First-principles data

formula & symmetry & system & method & remark & result & measured \\
\hline
BN & F-43m & (331) surface & r²SCAN+rVV10 & may be polar & surface energy 4.35 J/m² & - \\
CeP & Fm-3m & (100) surface & r²SCAN+rVV10 & - & surface energy 1.06 J/m² & - \\
LaPb4CsF12 & Cmmm & - & DFT (r2SCAN) & - & net magnetic moment 0.00 μB per atom & - \\
LuRbO2 & R-3m & - & G₀W₀@r²SCAN & - & least direct gap by G0W0 from r2SCAN 5.87 eV; excess of the least direct gap over the band gap by G0W0 from r2SCAN 0.05 eV & - \\
MgNa2Cl4 & Pbam & - & DFT (r2SCAN) & - & electronic permittivity by r2SCAN 2.57 & - \\
Si: the Si(001) surface with 2 P, 1 Si and 1 H added, structure 5900ea & - & - & our DFT code (PBEsol) & - & energy from the start 0.85 eV & - \\
3R-tungsten(IV) sulfide & R3m & - & r²SCAN+D4 & - & formation energy -0.92 eV per atom & WS2 (P63/mmc): formation enthalpy -62 kcal/mol (298 K) \\
ordered CeNBr0.5Cl0.5 & P4mm & - & hybrid DFT (HSE06) & - & theoretical least direct gap 2.79 eV; density 5.48 g/cm³ & - \\
Zn2SrAs2 & P-3m1 & H interstitial defect & the study of a defect (r²SCAN, against HSE06's band edges) & - & defect's formation energy in mid-gap, under the growth that favours it 1.55 eV & - \\
NpAl4 & Imma & - & DFT (r2SCAN) & - & formation energy -0.31 eV per atom & - \\
SnS doped to 10^18.1 cm⁻³ with potassium, grown at 700 °C in 10^−4 bar of hydrogen with the anion chemical potential a fraction 1 of the way from the anion-poor to the anion-rich limit, and subsequently annealed at 350 °C & - & - & VASP (PBEsol with hybrid band edges) & hydrogen from H2 or its compound with the anion, whichever gives it the lower chemical potential & log10 of the holes per cm³ 19.87; log10 of the compensating charge per cm³ 14.66 & - \\
Zn2CaAs2 & P-3m1 & - & DFT (r2SCAN) & - & density 5.12 g/cm³; energy above competing phases -95 meV/atom; cohesive energy 2.96 eV/atom & density 5.06 g/cm³ (CaAl2Si2 type, X-ray density, X-ray diffraction) \\